Computed values

A (111)-oriented surface of NiRh$_3$ [I4/mmm] was studied in PBEsol, where its surface energy σ equals 2.64 J/m^2.
Within r²SCAN, a (100)-oriented surface of ZrRh$_3$B [Pm-3m] is found to have a surface energy σ of 2.19 J/m^2.
Within r²SCAN, the (0 0 1) facet of Cu2MgSiTe4 [I-42m, No. 121] (remark: may be polar) is found to have a surface energy σ of 0.86 J/m^2.
Within r²SCAN, a (123)-oriented surface of NdNiRu [Imma] is found to have a surface energy σ of 1.57 J/m^2.
Within r²SCAN, the (011) surface of CaPb15Tm8Sb8O48 [P1] is found to have a surface energy σ of 0.84 J/m^2.
The (10-10) surface of HoOs2 [P63/mmc] was studied in r²SCAN, where its surface energy σ equals 2.34 J/m^2.
Within r²SCAN, the (131) surface of Co3Be5 [Cmmm] (no spin) is found to have a surface energy σ of 3.07 J/m^2.
A (1-10)-oriented surface of KNF$_5$ [P-1] was studied in r²SCAN (remark: perhaps lowered by a distortion), where its surface energy σ equals 0.20 J/m^2.
Within r²SCAN, a (101)-oriented surface of Rh$_2$CdGe [P4/mmm] is found to have a surface energy σ of 1.37 J/m^2.
Within r2SCAN+rVV10, a (310)-oriented surface of CaCdSb$_2$ [Pnma] is found to have a surface energy σ of 0.61 J/m^2.
Within r²SCAN, a (112)-oriented surface of gamma-Ca$_2$SiO$_4$ is found to have a surface energy σ of 1.19 J/m^2.
Within r²SCAN, the (10-12) surface of Y2PdAs2 [P63mc] is found to have a surface energy σ of 1.35 J/m^2.
A (101)-oriented surface of BaIrAl$_3$ [Imma] was studied in r2SCAN+rVV10, where its surface energy σ equals 1.17 J/m^2.
A (20-21)-oriented surface of MoSn$_2$ [P6$_2$22] was studied in r²SCAN, where its surface energy σ equals 1.15 J/m^2.
Within r²SCAN, a (31-1)-oriented surface of K$_2$Cu$_2$HfSe$_4$ [C2/m] is found to have a surface energy σ of 0.39 J/m^2.
A (10-1)-oriented surface of Sc$_4$ZrO [C2/c] was studied in r2SCAN+rVV10, where its surface energy σ equals 1.73 J/m^2.